First-principles data

| crystal | method | remark | log10 of the reverse rate coefficient in s⁻¹ per surface site at 300 °C, for unit coverages of the reacting species |
|---|---|---|---|
| NO* → N* + O* on Si-terminated NiSi$_{2}$(111) | harmonic transition-state theory on r2SCAN+rVV10//rev-vdW-DF2 | the same calculation in rev-vdW-DF2 missed its lab check on barriers | -2.1 |